Calculated properties

| compound | space group | system | functional | remark | result | experiment |
|---|---|---|---|---|---|---|
| Mo2Ir3Rh3 | P-6m2 | Cu_{Ir}, substitution level 1/9 | r2SCAN+rVV10 | - | mean density of states in a window of roughly ±0.4 eV centred on EF 0.722 states/eV per atom | - |
| IrPt2B2 | C2/m | - | optB86b-vdW | doubtful: it includes the strain energy of another functional's geometry | formation enthalpy -0.15 eV/atom | - |
| VMn2Co | Fm-3m | - | MACE-MPA-0 (machine-learned potential) | - | formation enthalpy -0.10 eV/atom | - |
| ZrTi2Co2Si3 | Cmcm | - | HSE12s | - | mean density of states in a window of roughly ±0.4 eV centred on EF 0.494 states/eV per atom; mixing energy relative to Zr3Co2Si3 and Ti3Co2Si3 in the Cmcm structure 26.63 meV atom⁻¹ | - |
| BaGaAlTe4 | P4/nbm | (100) surface, 12.6 Å film | BEEF-vdW | - | surface energy γ 0.25 J m-2 | - |
| A15 Mo3Pt | Pm-3n | Ir_{Pt}, 12.5% Ir doping | DFT-HSE06 | doubtful | mean density of states in a window of roughly ±0.4 eV centred on EF 0.831 states/eV per atom | - |
| W2Ru5Ir | I4/mmm | Pt_{Ir}, substitution level 1/4 | DFT-HSE06 | - | mean density of states in a window of roughly ±0.4 eV centred on EF 0.582 states/eV per atom | - |
| Mg3Cd3S5Se | Pm | neutral V_{Cd} (next to 3 S and 1 Se), 24 atoms/cell | r2SCAN50 | doubtful: the moment doesn't fit the electron count, so bands are partly filled on this k-mesh | theoretical widest DOS gap near the Fermi level EF 2.027 eV; theoretical electronic gap between occupied and empty levels 0.000 eV; cell spin magnetic moment 1.5 μ_B; highest spin moment of any atom 0.344 μ_B | - |
| Hg2Zn5S6Se | P1 | neutral V_{Hg} (next to 4 S), 28-site supercell, all Δμ = 0 relative to the elemental phases | PET-OMat-S (machine-learned potential) | - | ΔEf 2.35 eV | - |
| GaTe | R-3m | - | HSE06+D3(BJ) | - | theoretical band gap 0.54 eV | GaTe (layered, C2/m): band gap = 1.8 eV (0 K) |
| CdHgZn3Se5 | Imm2 | (100) face, 6.2 Å thick layer | SevenNet-l3i5 (machine-learned potential) | - | surface energy γ 0.30 J m-2 | - |
| Ir3Ni7 | C2/m | - | mBEEF | - | mean density of states in a window of roughly ±0.4 eV centred on EF 1.503 states/eV per atom | - |
| V4W5 | I4/mmm | - | PET-OMat-S (machine-learned potential) | - | mean atomic volume 14.9 A^3/atom | - |
| Ca2Pd6Si | R-3m | (0001) surface, 5.0 Å film | mBEEF | - | mean density of states in a window of roughly ±0.2 eV centred on EF 0.234 states/eV per atom | - |
| HfZr2Se3Te3 | Cm | 2D sheet, 1 ML | DFT (LDA) | - | mean density of states in a window of roughly ±0.2 eV centred on EF 0.222 states/eV per atom | - |
| Y2Pd6B | Fm-3m | neutral Y vacancy, 36-atom cell, from the pure elements | DFT-PBEsol | - | ΔEf 2.91 eV | - |
| bcc V | - | Sn_{V}, substitution level 1/32 | DFT (LDA) | doubtful: it includes the strain energy of another functional's geometry | energy of substitution -0.21 eV | - |
| Rh2O3(II)-type Fe2O3 | Pbcn | - | DFT-HSE06 | - | net magnetization 2.00 Bohr magnetons per atom | Fe2O3 (γ (maghemite)): saturation moment per atom = 0.478 μB (0 K) |
| Co3PdNi | R3m | (11-20) face, 8.9 Å thick layer | MGGAC | - | mean density of states in a window of roughly ±0.2 eV centred on EF 0.686 states/eV per atom; spin polarization ratio near the Fermi energy -59.86 %; highest spin moment of any atom 2.101 μ_B | - |
| TiNi2Al | P6_3/mmc | - | DFT-r2SCAN | - | lattice constant a 3.990 Å; lattice parameter c 7.576 Å | - |
| TiAl8 | I4/mmm | (001) face, 3.9 Å thick layer | GAM | doubtful: it includes the strain energy of another functional's geometry | surface energy γ 2.13 J m-2 | - |
| Hf3Rh2CuGaAl2 | Amm2 | - | HISS | - | theoretical band gap 0.00 eV | - |
| Ta2NbWC3 | R3m | - | vdW-DF-C09 | - | mean density of states in a window of roughly ±0.4 eV centred on EF 0.379 states/eV per atom | - |
| Hf2Ir2Co2InAl | P-4m2 | Ni substituting for Co, 1 in 8 | DFT-r2SCAN | - | energy of substitution -0.04 eV | - |
| PdNi5Se8 | I-4m2 | - | DFT-PBEsol | - | mean density of states in a window of roughly ±0.4 eV centred on EF 0.591 states/eV per atom | - |
| KIBr2 | R-3m | Te_{Br}, substitution level 1/14 | r2SCAN+rVV10 | doubtful: it includes the strain energy of another functional's geometry | energy of substitution 1.27 eV | - |
| HfPd4Zn5 | P4/mmm | (110) face, 4.4 Å thick layer | DFT-HSE06 | - | mean density of states in a window of roughly ±0.2 eV centred on EF 0.443 states/eV per atom | - |
| RhCu7 | Fm-3m | neutral N_{i}, 32 atoms/cell | DFT-HSE06 | - | mean density of states in a window of roughly ±0.4 eV centred on EF 0.220 states/eV per atom | - |
| YSO | Cmce | neutral Cu_{i}, 36-site supercell, all Δμ = 0 relative to the elemental phases | r2SCAN+D3(BJ)-ATM | - | ΔEf 3.45 eV | - |
| SrLaAuSTe2 | Cmcm | K_{Sr}, substitution level 1/6 | SevenNet-0 (machine-learned potential) | - | energy of substitution 1.28 eV | - |
| CuH | P6_3mc | Hg_{Cu}, substitution level 1/18 | PET-OMAD-S (machine-learned potential) | - | energy of substitution 0.97 eV | - |
| Ag3PSe4 | Pmn2_1 | - | DFT (LDA) | doubtful: it includes the strain energy of another functional's geometry | formation enthalpy -0.02 eV/atom | - |